DFT results

compound	symmetry	case	functional	surface energy σ [J/m2]
BaTeO4 (barium tellurate)	No. 60	(101) facet	r2SCAN	0.56
WRh	No. 51	(001) facet	PBEsol	2.56
CsNaZnTe2	No. 15	(22-1) facet	r2SCAN+rVV10	0.23
Ga2GeS	No. 122	(102) facet	r2SCAN	0.72
LuWN2	No. 2	(221) facet	r2SCAN+rVV10	1.70
BaLaCuO2(BO3)	No. 100	(100) facet	r2SCAN	1.02
KZnAs	No. 187	(11-22) facet	r2SCAN+rVV10	0.57
V2B	I4/m	(101) surface	r2SCAN	3.41